Simulation summary

Formula, Symmetry, Theory, Result, measured
LiNi3N, Cmcm, r2SCAN, density 6.55 g/cm³; cohesive energy 4.07 eV/atom; states at Fermi level 0.439 per eV per atom, -
WO2Cl2·H2O, #31, r2SCAN+rVV10, density 4.24 g/cm³; energy above competing phases 8 meV/atom; cohesive energy 4.56 eV/atom, -
Ti2W4Tc, #65, r2SCAN, density 14.19 g/cm³; energy above competing phases 62 meV/atom; cohesive energy 6.95 eV/atom; states at Fermi level 0.69 per eV per atom, -
RbMoO3F, #1, r2SCAN, density 4.13 g/cm³; energy above competing phases 0 meV/atom; cohesive energy 5.06 eV/atom, -
InVO4, I41/amd, r2SCAN, density 5.20 g/cm³; energy above competing phases 61 meV/atom; cohesive energy 5.29 eV/atom, InVO4 (phase not stated): density = 4.61 g/cm³ (crystalline phase)
Ir2BeSi, #225, r2SCAN, density 14.80 g/cm³; energy above competing phases 63 meV/atom; cohesive energy 6.36 eV/atom; states at Fermi level 0.27 per eV per atom, -
Pd3Ga7, #229, r2SCAN, density 7.92 g/cm³; cohesive energy 3.64 eV/atom; states at Fermi level 0.204 per eV per atom, -
ordered Hf0.8Ti0.2N, #166, r2SCAN+rVV10, density 12.42 g/cm³; energy above competing phases 44 meV/atom; cohesive energy 7.53 eV/atom; states at Fermi level 0.33 per eV per atom, -
Li2IrCu, #187, r2SCAN, density 8.57 g/cm³; energy above competing phases 103 meV/atom; cohesive energy 3.65 eV/atom; states at Fermi level 0.46 per eV per atom, -
Li2TbTl, #225, PBEsol, density 8.09 g/cm³; states at Fermi level 0.22 per eV per atom, -
ScNi, #221, PBEsol, density 5.66 g/cm³; states at Fermi level 0.67 per eV per atom, -
NaVO3, R3c, r2SCAN, density 3.78 g/cm³; energy above competing phases 64 meV/atom; cohesive energy 5.29 eV/atom, "NaVO3 (β, metamunirite, Pnma): density = 2.92 g/cm³ (calculated from unit cell, X-ray)"
cotunnite-type PbBr2, Pnma, rev-vdW-DF2, density 6.64 g/cm³; energy above competing phases -343 meV/atom, density = 6.66 g/cm³ (given as specific gravity)
MgPd2Tl, #225, r2SCAN, density 10.67 g/cm³; energy above competing phases 26 meV/atom; cohesive energy 3.45 eV/atom; states at Fermi level 0.36 per eV per atom, -
NbS2Cl2, #12, r2SCAN+rVV10, density 3.50 g/cm³; energy above competing phases -58 meV/atom; cohesive energy 4.39 eV/atom, "density = 3.45 g/cm³ (monoclinic, X-ray density)"
RbCuH2, #71, r2SCAN, density 3.62 g/cm³; energy above competing phases -63 meV/atom; cohesive energy 2.52 eV/atom, -
PdCu2Zn, #123, r2SCAN, density 9.72 g/cm³; energy above competing phases 24 meV/atom; cohesive energy 3.61 eV/atom; states at Fermi level 0.20 per eV per atom, -
Hg3SiF6, #12, rev-vdW-DF2, density 7.44 g/cm³; energy above competing phases -57 meV/atom, -
TiMoP4, #8, r2SCAN, density 4.93 g/cm³; cohesive energy 4.66 eV/atom; states at Fermi level 0.046 per eV per atom, -
K2IrSe6, #148, r2SCAN+rVV10, density 5.41 g/cm³; energy above competing phases 36 meV/atom; cohesive energy 3.50 eV/atom; states at Fermi level 0.34 per eV per atom, -
Heusler ScPd2In, -, r2SCAN, density 8.88 g/cm³; energy above competing phases -49 meV/atom; cohesive energy 4.54 eV/atom; states at Fermi level 0.48 per eV per atom, -
Li2ReAl2, #166, PBE, density 5.77 g/cm³; energy above competing phases 135 meV/atom; cohesive energy 3.67 eV/atom; states at Fermi level 0.36 per eV per atom, -
zinc phosphorus triselenide, #162, r2SCAN+rVV10, density 4.84 g/cm³; cohesive energy 3.05 eV/atom, -
Ce4PdTl12, #229, r2SCAN, density 11.23 g/cm³; energy above competing phases 22 meV/atom; cohesive energy 3.00 eV/atom; states at Fermi level 0.52 per eV per atom, -